First-principles data

Compound, Case, Theory, Remark, Result
homogeneous gas reaction in which Pt(PF3)3 oxidatively adds HCl to afford PtHCl(PF3)3, -, PBE0-D3(BJ)//ωB97X-D3(BJ), the same calculation in ωB97M-V missed its lab check on activation energies, activation enthalpy at 298 K relative to the separated reactants on the singlet surface 42.1 kJ/mol
gas-phase reaction SiH3F → SiH2 + HF, -, ωB97M(2)//PBE0-D3(BJ), not checked against measurements, "ΔH^‡(298 K), single step 367.8 kJ/mol"
gas-phase reaction SiMe2(OMe)2 → SiHMe2(OMe) + HCHO, -, r2SCAN-D4//PBE0-D3(BJ), not checked against measurements, "ΔH^‡(298 K), single step 282.8 kJ/mol"
the gas-phase reaction MoOCl4 + Si(CH3)(OSiH3)3 → MoO(CH3)Cl3 + SiCl(OSiH3)3, second reactant: a molecular model of a methyl; surface modeled: a low-k organosilicate, ωB97M-V//ωB97X-D3(BJ), not checked against measurements, activation enthalpy at 298 K relative to the separated reactants on the singlet surface 155.9 kJ/mol
homogeneous gas reaction in which W(CO)5 oxidatively adds NH3 to afford WH(NH2)(CO)5, -, ωB97M-V//ωB97X-D3(BJ), this method missed its lab check on activation energies, activation enthalpy at 298 K relative to the separated reactants on the singlet surface 75.4 kJ/mol
gas-phase reaction InMe2(NHiPr) → InMe2(NH2) + propene, -, ωB97M-V//PBE0-D3(BJ), not checked against measurements, "ΔH^‡(298 K), single step 270.9 kJ/mol; Gibbs free energy of activation at 298 K and 1 bar (one step) 270 kJ/mol; Gibbs free energy of activation at 500 K and 1 bar (one step) 270 kJ/mol; Gibbs free energy of activation at 700 K and 1 bar (one step) 269 kJ/mol"
gas-phase reaction ZnH(OtBu) → Zn + tBuOH, -, r2SCAN-D4//PBE0-D3(BJ), not checked against measurements, "ΔH^‡(298 K), single step 248.4 kJ/mol"
gas-phase abstraction Ir(EtCp)(chd) + H → Ir(cyclo[C(CH2CH2)CHCHCHCH])(chd) + H2, "chd: 1,3-cyclohexadiene", ωB97M-V//ωB97X-D3(BJ), this method missed its lab check on activation energies, enthalpic barrier at 298 K from infinitely separated reactants along the doublet reaction path 39.2 kJ/mol
gas-phase reaction Sn(NMe2)2 → SnH(NMe2) + MeN=CH2, -, ωB97M-V//PBE0-D3(BJ), not checked against measurements, "ΔH^‡(298 K), single step 141.3 kJ/mol; Gibbs free energy of activation at 298 K and 1 bar (one step) 139 kJ/mol; Gibbs free energy of activation at 500 K and 1 bar (one step) 138 kJ/mol; Gibbs free energy of activation at 700 K and 1 bar (one step) 138 kJ/mol"
vapor-phase ligand metathesis of In(CH3)3 with SiH2Cl2 giving In(CH3)2Cl and SiH2ClCH3, -, PW6B95-D3(BJ)//ωB97X-D3(BJ), not checked against measurements, activation enthalpy at 298 K relative to the separated reactants on the singlet surface 64.1 kJ/mol
gas-phase reaction Mo(MeCp)(CO)(NO) + Si(OH)(NH2)3 → MoH(OSi(NH2)3)(MeCp)(CO)(NO), second reactant: a molecular model of a silanol on nitride; surface modeled: silicon nitride, ωB97M-V//ωB97X-D3(BJ), not checked against measurements, activation enthalpy at 298 K relative to the separated reactants on the singlet surface -17.0 kJ/mol
gas-phase reaction Al(CH3)2Br → Al(CH2)Br + CH4, -, r2SCAN-D4//PBE0-D3(BJ), the same calculation in ωB97M-V missed its lab check on main-group barriers, ΔH‡_298 (single step) 316.1 kJ/mol
gas-phase reaction Mo(OMe)6 + NH3 → Mo(NH2)(OMe)5 + MeOH, -, r2SCAN-D4//PBE0-D3(BJ), not checked against measurements; the barrier from the reactants' complex may be much higher, "enthalpy of activation at 298 K (one step, relative to separated reactants) 74.3 kJ/mol"
gas-phase reaction Al(CH3)F2 → AlF + CH3F, -, ωB97M-V//PBE0-D3(BJ), this method missed its lab check on main-group barriers; the program warned about an electronic state, ΔH‡_298 (single step) 430.5 kJ/mol
gas-phase oxidative addition Ir(EtCp) + NH3 → IrH(EtCp)(NH2), -, r2SCAN-D4//ωB97X-D3(BJ), the same calculation in ωB97M-V missed its lab check on activation energies; strong spin-orbit coupling is left out, "Δ‡H at 298 K (triplet PES, referenced to separated reactants) -89.2 kJ/mol"
gas-phase ligand exchange via proton transfer TaCl5 + HN(CH3)2 → Ta(N(CH3)2)Cl4 + HCl, -, PW6B95-D3(BJ)//ωB97X-D3(BJ), the same calculation in ωB97M-V missed its lab check on activation energies, activation enthalpy at 298 K relative to the separated reactants on the singlet surface 35.0 kJ/mol
gas-phase reaction Al(tBu)3 → AlH(tBu)2 + Me2C=CH2, -, PBE0-D3(BJ), the same calculation in ωB97M-V missed its lab check, "ΔH^‡(298 K), single step 117.2 kJ/mol; ΔS^‡ for one step at 298 K, 1 bar -5 J/(mol K)"
gas-phase reaction BMe2(vinyl) → BHMe2 + C2H2, -, ωB97M(2)//PBE0-D3(BJ), not checked against measurements, "ΔH^‡(298 K), single step 218.4 kJ/mol"
the gas-phase reaction Hf(NEt2)(OMe)3 → HfH(OMe)3 + EtN=CHMe, -, ωB97M-V//PBE0-D3(BJ), not checked against measurements; the saddle lies below the separated products, "ΔH^‡(298 K), single step 159.7 kJ/mol; Gibbs free energy of activation at 298 K and 1 bar (one step) 167 kJ/mol; Gibbs free energy of activation at 500 K and 1 bar (one step) 169 kJ/mol; Gibbs free energy of activation at 700 K and 1 bar (one step) 171 kJ/mol"
gas-phase oxidative addition MoCp2 + SiH4 → MoH(SiH3)Cp2, -, PW6B95-D3(BJ)//ωB97X-D3(BJ), the same calculation in ωB97M-V missed its lab check on activation energies; spin-contaminated, activation enthalpy at 298 K relative to the separated reactants on the singlet surface 24.8 kJ/mol
homogeneous gas reaction in which IrCl(CO)2 oxidatively adds NH3 to afford IrH(NH2)Cl(CO)2, -, PBE0-D3(BJ)//ωB97X-D3(BJ), the same calculation in ωB97M-V missed its lab check on activation energies, activation enthalpy at 298 K relative to the separated reactants on the singlet surface 8.4 kJ/mol
gas-phase reaction SiH3(NsBu2) → SiH2 + HNsBu2, -, ωB97M-V//PBE0-D3(BJ), not checked against measurements, "ΔH^‡(298 K), single step 274.0 kJ/mol; Gibbs free energy of activation at 298 K and 1 bar (one step) 276 kJ/mol; Gibbs free energy of activation at 500 K and 1 bar (one step) 277 kJ/mol; Gibbs free energy of activation at 700 K and 1 bar (one step) 278 kJ/mol"
the gas-phase reaction Al(CH3CH(CH2)CH3)2(acac) → Al(CH3C(O)CHC(CH2)O)(CH3CH(CH2)CH3) + CH3CH(CH3)CH3, acac: acetylacetonate, r2SCAN-D4//PBE0-D3(BJ), the same calculation in ωB97M-V missed its lab check on main-group barriers, ΔH‡_298 (single step) 204.4 kJ/mol
gas-phase reaction cyclo[C(CH2CH3)CH2CH2CH2CH] → cyclo[C(CH2CH3)CHCH2CHCH] + H2, -, r2SCAN-D4//PBE0-D3(BJ), the same calculation in ωB97M-V missed its lab check on main-group barriers, ΔH‡_298 (single step) 221.5 kJ/mol
gas-phase reaction BHI2 → BI + HI, -, ωB97M(2)//PBE0-D3(BJ), the same calculation in ωB97M-V missed its lab check on main-group barriers; the saddle lies below the separated products, ΔH‡_298 (single step) 338.5 kJ/mol
the gas-phase reaction SiH3(NiPr2) → SiH(NiPr2) + H2, -, ωB97M(2)//PBE0-D3(BJ), the same calculation in ωB97M-V missed its lab check, "ΔH^‡(298 K), single step 258.4 kJ/mol"
gas-phase reaction CH3CH2OH + cyclo[OSiH2OSiH2OSiH2] → CH3CH2OSiH2OSiH2OSiH2OH, second reactant: a molecular model of a siloxane ring of three Si; surface modeled: silica, PW6B95-D3(BJ)//ωB97X-D3(BJ), not checked against measurements, activation enthalpy at 298 K relative to the separated reactants on the singlet surface 82.3 kJ/mol
gas-phase reaction CH2NH → HCN + H2, -, PBE0-D3(BJ), the same calculation in ωB97M-V missed its lab check on main-group barriers, "ΔH‡_298 (single step) 393.8 kJ/mol; activation entropy ΔS‡ at 298 K, 1 bar, one step 5 J/(mol K)"
gas-phase reaction Hf(CH3O)(MeCp)2(CH3) + HOSiH2OSiH2OH → Hf(OSiH2OSiH2OH)(MeCp)2(CH3) + CH3OH, second reactant: a molecular model of a pair of neighbouring silanols; surface modeled: silica, r2SCAN-D4//ωB97X-D3(BJ), "not checked against measurements; a proton relay through the neighboring OH wasn't searched, and can be far lower", activation enthalpy at 298 K relative to the separated reactants on the singlet surface -30.4 kJ/mol
gas-phase reaction Zr(N(CH3)2)4 + SiH(NH2)3 → ZrH(N(CH3)2)3 + Si(NH2)3(N(CH3)2), second reactant: a molecular model of a hydride on nitride; surface modeled: silicon nitride, PW6B95-D3(BJ)//ωB97X-D3(BJ), "not checked against measurements; the saddle lies below the separated products; another of the model's groups binds in the highest saddle, which may lie too low", activation enthalpy at 298 K relative to the separated reactants on the singlet surface -50.7 kJ/mol
gas-phase reaction Mo(NtBu)2(StBu)2 → Mo(NtBu)2(SH)(StBu) + Me2C=CH2, -, ωB97M(2)//ωB97M-V, not checked against measurements, "ΔH^‡(298 K), single step 217.4 kJ/mol"
the gas-phase reaction BiH2(SH) → BiH + H2S, -, PBE0-D3(BJ), not checked against measurements; the products need a change of spin, "ΔH^‡(298 K), single step 115.2 kJ/mol; ΔS^‡ for one step at 298 K, 1 bar -1 J/(mol K)"